Computed values

Q: What does DFT (PBEsol) give for IrPd5 (space group Amm2)?
A: The volume is 14.5 Å³ per atom.

Q: What does DFT (r2SCAN) give for a neutral cobalt vacancy (V_Co) in Co3 Si2 Zr1 (space group P6/mmm, #191) (36-atom supercell)?
A: The mean outward shift of the defect site's first shell of neighbours is -0.032 Å and the largest shift of a host atom is 0.087 Å.

Task: estimate the DFT (r2SCAN) result for an iron atom occupying a chromium lattice site (Fe_Cr) (site 2 of 2) in Cr4 Mg1 S8 (space group R-3m, #166) (1 of 8 replaced).
Answer: lattice constant a 6.977 Å

Q: What does DFT (PBEsol) give for Al1 C1 Ta1 Zr1 (space group Imm2, #44)?
A: The formation energy is -0.66 eV per atom.

Q: What does DFT (PBEsol) give for Mg4BeZnS4Se2 (space group Amm2) (remark: doubtful)?
A: The hole mass (harmonic mean over directions) is 0.561 m_e.

Task: estimate the DFT (r2SCAN) result for a neutral phosphorus vacancy (V_P) in B4 N3 P1 (space group Amm2, #38) (64-atom supercell).
Answer: net spin moment of the cell 1 μB and largest spin moment on one atom 0.120 μB

Q: What does r²SCAN+rVV10 give for a magnesium atom occupying a calcium lattice site (Mg_Ca) (13-fold site) in Ca4 In2 O1 (space group I41/amd, #141) (1 of 16 replaced) (remark: doubtful: it includes the strain energy of another functional's geometry)?
A: The substitution energy is 0.81 eV.

Q: What does DFT (r2SCAN) give for MgScTi4Co6 (space group I4/mmm)?
A: The volume is 13.7 Å³ per atom.

Q: What does SevenNet-0 (machine-learned potential) give for Co1 Rh2 S3 Se1 (space group R-3m, #166)?
A: The volume is 17.0 Å³ per atom.

Task: estimate the SG4 result for a magnesium atom occupying a scandium lattice site (Mg_Sc) in Hf2 Pt2 Sc1 (space group P4/mbm, #127) (1 of 6 replaced).
Answer: substitution energy 0.17 eV

Task: estimate the DFT (PBEsol) result for As1 Ga2 P1(11-20) (space group R-3m, #166) (9.8 Å thick layer).
Answer: electron affinity 4.26 eV

Task: estimate the hybrid DFT (HSE06) result for a neutral oxygen interstitial (O_i) in Cs2 O3 Zr1 (space group Cmcm, #63) (36-atom supercell).
Answer: computed widest gap near the Fermi level 5.478 eV and computed gap between filled and empty levels 5.478 eV

Q: What does TM give for Pt5 Rh4 Zn1(110) (space group P4/mmm, #123) (5.8 Å thick layer)?
A: The work function is 5.30 eV.

Task: estimate the PBEsol+SOC result for a copper atom occupying a zinc lattice site (Cu_Zn) in Mg3 O4 Zn1 (space group P-43m, #215) (1 of 4 replaced).
Answer: net spin moment of the cell 0.991 μB, largest spin moment on one atom 0.588 μB and largest orbital moment on one atom, in size 0.432 μB

Q: What does DFT (PBEsol) give for Au1 Pt5 Zn2 (space group Pbam, #55)?
A: The density of states within about 0.4 eV of the Fermi level is 0.738 states/eV per atom.

Task: estimate the hybrid DFT (HSE06) result for Be1 Br4 Cu2(100) (space group I-42m, #121) (14.0 Å thick layer).
Answer: electron affinity 3.06 eV

Task: estimate the HSEsol result for NbPdGe (space group Pnma).
Answer: density of states within about 0.4 eV of the Fermi level 0.421 states/eV per atom

Task: estimate the DFT (r2SCAN) result for Fe1 S1 Se1(001) (space group P213, #198) (13.8 Å thick layer).
Answer: electron affinity 4.30 eV

Q: What does DFT (r2SCAN) give for Sc substituting for Y (next to 6 Te) in Y5PtTe4 (space group Fmmm) (1 in 15) (remark: doubtful: the cell, or its vacuum, may be too small for this result)?
A: The mean distance from the doped site to its 6 nearest neighbours is 3.038 Å.

Q: What does DFT (LDA) give for an atomically thin sheet of B1 Se1 (space group Fmm2, #42) (2 layers thick) (remark: doubtful: the result may owe much to the strain of another method's geometry)?
A: The ionization energy is 5.56 eV.

Q: What does mTASK give for Cr1 Cu2 S4 (space group P-42m, #111) (remark: doubtful)?
A: The hole mass (harmonic mean over directions) is 0.755 m_e.

Q: What does SCAN+rVV10 give for Hf1 Rh3 Zr2(010) (space group Immm, #71) (8.7 Å thick layer)?
A: The work function is 4.25 eV.

Q: What does AM05 give for Ba1 Pd1 S2 (space group Cmcm, #63)?
A: The volume is 25.3 Å³ per atom.

Q: What does DFT (r2SCAN) give for a neutral sulfur vacancy (V_S) (6-fold site) in a sheet of Bi2 Ca1 S4 (28-atom supercell) (remark: doubtful)?
A: The electron affinity is 5.13 eV.

Task: estimate the r²SCAN+SOC result for Cu1 Ti2 W1(110) (space group P4/mmm, #123) (8.9 Å thick layer).
Answer: surface energy 2.34 J/m²

Q: What does LC-ωPBE give for RbLuPo2 (space group R-3m)?
A: The bulk modulus is 29 GPa.

Task: estimate the DFT (r2SCAN) result for the (100) surface of GdTiO3 (space group Pnma) (5.6 Å film) (remark: doubtful: it includes the strain energy of another functional's geometry).
Answer: surface energy 1.26 J/m²

Q: What does WC give for L12 AuCu3(311) (6.7 Å thick layer)?
A: The density of states within about 0.2 eV of the Fermi level is 0.286 states/eV per atom.

Task: estimate the r²SCAN+SOC result for B2 RhAl (space group Pm-3m, #221).
Answer: density of states within about 0.4 eV of the Fermi level 0.302 states/eV per atom

Task: estimate the hybrid DFT (HSE06) result for Ge2 Mn1 Ni1 Y1 (space group I-4m2, #119).
Answer: density of states within about 0.2 eV of the Fermi level 0.208 states/eV per atom, spin polarisation near the Fermi level 15.49 % and largest spin moment on one atom 3.991 μB

Task: estimate the DFT (r2SCAN) result for a neutral rhodium-on-aluminum antisite defect (Rh_Al) (8-fold site) in Al3 Rh1 (space group P42/mnm, #136) (32-atom supercell).
Answer: density of states within about 0.4 eV of the Fermi level 0.212 states/eV per atom

Q: What does r²SCAN+rVV10 give for a chromium atom occupying a molybdenum lattice site (Cr_Mo) in Mo1 Te8 V2 W1 (space group P3m1, #156) (1 of 4 replaced) (remark: doubtful)?
A: The lattice constant a is 3.579 Å, the lattice constant c is 28.10 Å, the mean distance from the doped site to its 6 nearest neighbours is 2.697 Å and the change in volume per atom is 0.231 %.